DFT results

| formula | theory | result |
|---|---|---|
| Fm-3m SrS(100) on Fd-3m ZnCr2O4(100) | r2SCAN+rVV10 with HSE06 band edges | valence band offset Ev(SrS) − Ev(ZnCr2O4) 1.23 eV; conduction band offset Ec(SrS) − Ec(ZnCr2O4) 0.392 eV |
| hexagonal lead iodide (0001) [4H polytype]/indium monoselenide (0001) (P63/mmc) interface | r2SCAN+rVV10 with HSE06 band edges | valence band offset Ev(PbI2) − Ev(InSe) -0.867 eV; conduction band offset Ec(PbI2) − Ec(InSe) 0.210 eV |
| tetragonal silver gallium sulfide (110)/cubic silicon (110) interface | r2SCAN+rVV10 with HSE06 band edges | valence band offset Ev(AgGaS2) − Ev(Si) -1.15 eV; conduction band offset Ec(AgGaS2) − Ec(Si) 0.00613 eV |
| cubic sodium chloride (110)/tetragonal InGaP2 (100) [zincblende (110)] interface, fit 4 | r2SCAN+rVV10 with HSE06 band edges | valence band offset Ev(NaCl) − Ev(InGaP2) -3.47 eV; conduction band offset Ec(NaCl) − Ec(InGaP2) 1.44 eV |
| cubic strontium fluoride (110)/cubic boron arsenide (110) interface | r2SCAN+rVV10 with HSE06 band edges | valence band offset Ev(SrF2) − Ev(BAs) -3.48 eV; conduction band offset Ec(SrF2) − Ec(BAs) 3.84 eV |
| hexagonal zinc oxide (10-10)/pyroxene-type BiGaO3 (010) interface, fit 3 | r2SCAN+rVV10 with HSE06 band edges | valence band offset Ev(ZnO) − Ev(BiGaO3) -0.329 eV; conduction band offset Ec(ZnO) − Ec(BiGaO3) -0.749 eV |
| rock-salt magnesium oxide (100)/orthorhombic barium magnesium fluoride (010) interface | r2SCAN+rVV10 with HSE06 band edges | valence band offset Ev(MgO) − Ev(BaMgF4) 4.17 eV; conduction band offset Ec(MgO) − Ec(BaMgF4) 1.40 eV |
| cubic aluminum phosphide (100)/tetragonal copper zinc germanium selenide (001) interface | r2SCAN+rVV10 with HSE06 band edges | valence band offset Ev(AlP) − Ev(Cu2ZnGeSe4) 0.180 eV; conduction band offset Ec(AlP) − Ec(Cu2ZnGeSe4) 1.65 eV |